First-principles data

According to transition-state theory on rev-vdW-DF2//r²SCAN+rVV10, Mo(CO)6 adsorbed on a full inhibitor layer of benzenethiol (bound by PhSH → C6H5* + S* + ½ H2; 2.0 per nm²), less one molecule per cell, on bare Mo(110) surface (1.54 nm² surface unit cell) (remark: not checked against measurements; the adsorbed molecule has taken so much charge that it has all but reacted; with estimated vibrations) has an Ea(molecular desorption, 250 °C) in the Arrhenius rate law of 4.62 eV, a log10 k_des (k_des in s⁻¹) for desorption of the intact molecule at 150 °C of -34.6, a log10 k_des (k_des in s⁻¹) for desorption of the intact molecule at 250 °C of -24.0 and a log10 k_des (k_des in s⁻¹) for desorption of the intact molecule at 350 °C of -16.9. According to DFT (r2SCAN), an O atom (bonded to 3 Ga; 3.04 Å from the defect) at an O vacancy holding one H (charge +1; as H on metal; the missing O was bonded to 3 In; nearest metals In at 1.9 Å, In at 2.2 Å, In at 2.3 Å, Ga at 2.9 Å and Ga at 3.5 Å) in a-InGaZnO4 (cooling rate 3 K/ps) (remark: not checked against measurements; a learned potential made the glass; without the cell's charged background, about 0.2 eV higher per unit of positive charge; with the core hole its sign may differ) has an O 1s XPS binding energy shift (initial-state approximation) referenced to the mean of all O sites in the defect-free film of 0.01 eV and a change in the atom's initial-state O 1s binding energy on introducing the defect of 0.19 eV. At the transition-state theory on HSE06-D3(BJ)//r²SCAN+rVV10 level, the reaction O-[C3H9Si]* + AlMe2(OiPr) → O-AlMe(OiPr)* + [C3H9Si]Me (AlMe2(OiPr) = isopropoxodimethylaluminium) at a full inhibitor layer of (dimethylamino)trimethylsilane (bound by SiMe3(NMe2) + H* → SiC3H9* + C2H7N; 2.8 per nm²) on amorphous SiO2 with 4.1 OH per nm² (1.45 nm² cell, gas at 10 Pa) (remark: not checked against measurements; one patch of a glass that a learned potential made; the slab has a lower form; with estimated vibrations) shows a lg(r_net / s⁻¹) per site, competing pathways excluded, T = 150 °C of -17.4, a lg(r_net / s⁻¹) per site, competing pathways excluded, T = 250 °C of -14.9 and a lg(r_net / s⁻¹) per site, competing pathways excluded, T = 350 °C of -13.2. At the PBE0-D3(BJ)/SMD//B3LYP-D4 level, Ge-H oxidation of the Ge model cluster Ge(GeH3)3-H by HO2⁻(aq) (one-step oxidation, [etchant] = 1 M, 3 extra explicit H2O) (remark: this method missed its lab check) shows a complexation free energy at 25 °C (reactant complex minus separated reactants) of 15.4 kJ mol⁻¹, a ΔGTS vs. isolated reactants (Ge–O + H–O formation, Ge–H + O–O scission, T = 25 °C) of 103.3 kJ mol⁻¹ and a ΔGPC relative to isolated reactants (T = 25 °C) of -333.1 kJ mol⁻¹.